Simulation summary

With r2SCAN, we obtain for Na3BO3 (P63/m) a density of 2.53 g/cm³ and an energy above competing phases of 31 meV/atom. Calculations on Hg3(AsO4)I (#7) with r2SCAN yield a volume of 18 Å³ per atom. Calculations on TlAsTe2 (#109) with r²SCAN+rVV10 yield a volume of 31 Å³ per atom. With r2SCAN, we obtain for SrNi2F6 (#155) a volume of 13 Å³ per atom. Calculations on CsZr2N3 (#139) with PBE yield a density of 5.93 g/cm³, an energy above competing phases of 44 meV/atom and a cohesive energy of 5.98 eV/atom. With r2SCAN, we obtain for ThCo2Sn2 (#139) a largest atomic moment of 1.19 μB, a magnetisation of 0.24 T, a size of the spin polarisation at Fermi level of 20 % and a lead of parallel spins over the best other order of 5 meV per magnetic atom. Calculations on YCo2Ge2 (#139) with r2SCAN yield a shear modulus of 74 GPa and a Young's modulus of 184 GPa. Calculations on SrCu2Sn2 (#12) with r2SCAN yield a volume of 22 Å³ per atom. With r2SCAN, we obtain for zabuyelite (lithium carbonate) an electronic permittivity by r2SCAN of 2.31. Calculations on Gd2B4C (#71) with r2SCAN yield a net moment of 0.0 μB per atom. Calculations on MgTiPd2 (#225) with PBE yield a volume of 16 Å³ per atom. Calculations on Bi2FeSe4 (#12) with r2SCAN yield a volume of 26 Å³ per atom. Calculations on RaBaHf2O6 (#194) with DD-r²SCANH with spin-orbit coupling yield a computed band gap of 5.8 eV. With PBE, we obtain for Li2(N3)Cl (#115) a density of 1.51 g/cm³ and a cohesive energy of 4.10 eV/atom. With HSEsol, we obtain for KSnBr3 (potassium tin tribromide) (#62) a computed band gap of 3.3 eV. Calculations on RbBO2 (rubidium metaborate) (#36) with HSE06 yield a computed band gap of 5.8 eV. Calculations on CsPr2Ag3Te5 (#63) with r²SCAN+rVV10 yield an energy of formation of -1.1 eV per atom. With r2SCAN, we obtain for CaPd5 (#191) an energy of formation of -0.4 eV per atom. Calculations on Na2HgF4 (#65) with r2SCAN yield an energy of formation of -2.3 eV per atom. With r²SCAN+rVV10, we obtain for NaZn4Sb3 (#187) an energy of formation of -0.1 eV per atom. Calculations on MAB phase manganese aluminum boride with r2SCAN yield a magnetisation μ0M in r2SCAN of 0.00 T. Calculations on Lu2Ag2In (P4/mbm) with PBE yield a volume of 23 Å³ per atom. Calculations on Gd2CuO4 (gadolinium cuprate) (#139) with r2SCAN yield a bulk modulus of 157 GPa. With PBEsol+DMFT at 600 K with a fixed double counting, paramagnetic, we obtain for NbMnBe (#189) a paramagnet's gap by DMFT of 0.0 eV, a mass enhancement by DMFT of 2.0, an electronic heat capacity coefficient γ by DMFT, per formula unit of 23.0 mJ/(mol K²), a largest instantaneous local moment along one axis by DMFT of 2.30 μB and a paramagnet's largest lasting local moment along one axis by DMFT of 1.2 μB.